We ran r2SCAN+rVV10 on Fm-3m Co(100) on F-43m ZnSe(100) (remark: this method failed a lab check: work of separation) and found that its work of interfacial separation is 1.90 J m⁻².
When a Si(100)/La2SiO5(10-1) junction is calculated with r2SCAN+rVV10, the work of interfacial separation is 1.09 J m⁻², the shortest interatomic distance across the interface is 1.72 Å and the interface dipole (ID) is 1.71 eV.
When a NiAl(110)/Cs2SnCl6(110) junction is calculated with r2SCAN+rVV10 (remark: this method failed a lab check: work of separation), the work of interfacial separation is 0.57 J m⁻².
We ran r2SCAN+rVV10 on Ag(111) on Nb-ended NbB2(0001) (aluminium diboride structure) and found that its work of separation (WoS) is 3.12 J m⁻², its work of adhesion (limited to the metal's work of cohesion) is 2.48 J m⁻², its wetting angle is 0 degrees and its interface spacing is 2.50 Å.
We ran r2SCAN+rVV10 on a MoSi2(001)/ScS(100) junction and found that its work of interfacial separation is 1.65 J m⁻², its shortest interatomic distance across the interface is 2.72 Å and its contact potential difference is 1.85 eV.
We ran r2SCAN+rVV10 on a ScSe(100)/hexagonal CdSe(10-10) junction (remark: this method failed a lab check: work of separation) and found that its work of interfacial separation is 0.49 J m⁻².
When Mo(110) on Ti2N(110) is calculated with r2SCAN+rVV10, the work of separation (WoS) is 3.84 J m⁻², the work of adhesion (limited to the metal's work of cohesion) is 3.84 J m⁻², the wetting angle is 82 degrees and the interface spacing is 1.73 Å.
When a Sb2Se3(101)/LaOCl(001) junction is calculated with r2SCAN+rVV10, the work of interfacial separation is 0.24 J m⁻², the shortest interatomic distance across the interface is 3.25 Å and the interface dipole (ID) is -0.36 eV.
We ran r2SCAN+rVV10 on Ba(110) on Y-terminated YB2(0001) and found that its work of separation (WoS) is 1.22 J m⁻², its work of adhesion (limited to the metal's work of cohesion) is 0.80 J m⁻², its wetting angle is 0 degrees and its interface spacing is 3.59 Å.
When Cu(001) on TaN-ended Ta2N(11−21) (ε-Fe2N structure) is calculated with r2SCAN+rVV10, the work of separation (WoS) is 3.34 J m⁻², the work of adhesion (limited to the metal's work of cohesion) is 3.34 J m⁻², the wetting angle is 49 degrees and the interface spacing is 2.09 Å.
We ran r2SCAN+rVV10 on a Sb2S3(100)/WO3(001) junction and found that its work of interfacial separation is 0.18 J m⁻², its shortest interatomic distance across the interface is 2.76 Å and its interface dipole (ID) is -1.17 eV.
We ran r2SCAN+rVV10 on Mo(110) on In2O3(110) (bixbyite structure) (remark: this method failed a lab check: a work of adhesion's change between two substrates) and found that its work of separation (WoS) is 2.50 J m⁻², its work of adhesion (limited to the metal's work of cohesion) is 2.50 J m⁻² and its wetting angle is 105 degrees.
When a Mn3Ga(001)/LuIr2(100) junction is calculated with r2SCAN+rVV10, the work of interfacial separation is 4.45 J m⁻², the shortest interatomic distance across the interface is 2.59 Å and the contact potential difference is -0.46 eV.
When a LiZn(111)/hexagonal Si3N4(10-10) junction is calculated with r2SCAN+rVV10 (remark: this method failed a lab check: work of separation), the work of interfacial separation is 2.45 J m⁻².
When Cu(111) on YAlO3(001) is calculated with r2SCAN+rVV10 (remark: this method failed a lab check: a work of adhesion's change between two substrates), the work of separation (WoS) is 1.18 J m⁻², the work of adhesion (limited to the metal's work of cohesion) is 1.18 J m⁻² and the wetting angle is 111 degrees.
When Al3Sc(111) on VB(111) is calculated with r2SCAN+rVV10, the work of separation (WoS) is 3.63 J m⁻², the work of adhesion (limited to the metal's work of cohesion) is 3.00 J m⁻², the wetting angle is 0 degrees and the interface spacing is 1.73 Å.
We ran r2SCAN+rVV10 on a PtSe2(0001)/Xe(111) junction (remark: this method failed a lab check: work of separation) and found that its work of interfacial separation is 0.16 J m⁻².
When a GaSb(100)/CaS(100) junction is calculated with r2SCAN+rVV10, the work of interfacial separation is 0.44 J m⁻², the shortest interatomic distance across the interface is 2.47 Å and the interface dipole (ID) is 1.46 eV.
When Ir(001) on KCl(110) (rock salt structure) is calculated with r2SCAN+rVV10 (remark: this method failed a lab check: a work of adhesion's change between two substrates), the work of separation (WoS) is 0.65 J m⁻², the work of adhesion (limited to the metal's work of cohesion) is 0.65 J m⁻² and the wetting angle is 145 degrees.
We ran r2SCAN+rVV10 on a SrBi2Ta2O9(110)/rhombohedral MoS2(0001) junction and found that its work of interfacial separation is 0.33 J m⁻², its shortest interatomic distance across the interface is 2.78 Å and its interface dipole (ID) is 0.14 eV.
When F-43m AlSb(100) on P-4m2 AlInAs2(100) [zincblende (110)] is calculated with r2SCAN+rVV10, the work of interfacial separation is 1.31 J m⁻², the shortest interatomic distance across the interface is 2.39 Å and the interface dipole (ID) is 0.79 eV.
We ran r2SCAN+rVV10 on P63/mmc Pt2Si3(0001) on Pmmn Ag3Sn(100) and found that its work of interfacial separation is 1.86 J m⁻², its shortest interatomic distance across the interface is 2.69 Å and its contact potential difference is -0.22 eV.
We ran r2SCAN+rVV10 on an InSe(0001) (P6_3/mmc)/ZnSe(111)A junction and found that its work of interfacial separation is 0.36 J m⁻², its shortest interatomic distance across the interface is 2.95 Å and its interface dipole (ID) is -0.50 eV.
We ran r2SCAN+rVV10 on a TaN(10-10) (P-62m)/LaYO3(110) junction (remark: this method failed a lab check: work of separation) and found that its work of interfacial separation is 2.85 J m⁻².
We ran r2SCAN+rVV10 on a cubic LaAlO3(100)/BaO(100) junction and found that its work of interfacial separation is 2.90 J m⁻², its shortest interatomic distance across the interface is 1.84 Å and its interface dipole (ID) is 2.41 eV.
When Rh(001) on AlN(10−10) is calculated with r2SCAN+rVV10 (remark: this method failed its lab check), the work of separation (WoS) is 3.09 J m⁻², the work of adhesion (limited to the metal's work of cohesion) is 3.09 J m⁻² and the wetting angle is 90 degrees.
When Pd(001) on O-terminated PdCoO2(0001) is calculated with r2SCAN+rVV10, the work of separation (WoS) is 2.48 J m⁻², the work of adhesion (limited to the metal's work of cohesion) is 2.48 J m⁻², the wetting angle is 80 degrees and the interface spacing is 1.99 Å.
We ran r2SCAN+rVV10 on a TaNi2(001)/CuPN2(101) junction (remark: this method failed a lab check: work of separation) and found that its work of interfacial separation is 3.47 J m⁻².
We ran r2SCAN+rVV10 on a hexagonal NbN(10-11)/Sb2Se3(100) junction (remark: this method failed a lab check: work of separation) and found that its work of interfacial separation is 2.33 J m⁻².
When an AgInSe2(110)/AlInAs2(112) [zincblende (110)] junction, coincidence cell 2 is calculated with r2SCAN+rVV10, the work of separation (WoS) is 1.24 J m⁻², the shortest interatomic distance across the interface is 2.41 Å and the interfacial dipole step Δ_dip is 0.15 eV.
We ran r2SCAN+rVV10 on Co(0001) on Al-ended LiAlO2(101) (γ-LiAlO2 structure) (remark: this method failed a lab check: a work of adhesion's change between two substrates) and found that its work of separation (WoS) is 1.61 J m⁻², its work of adhesion (limited to the metal's work of cohesion) is 1.61 J m⁻² and its wetting angle is 112 degrees.
When a Pt2Ge3(001)/ZrSe2(0001) junction is calculated with r2SCAN+rVV10 (remark: this method failed a lab check: work of separation), the work of interfacial separation is 0.52 J m⁻².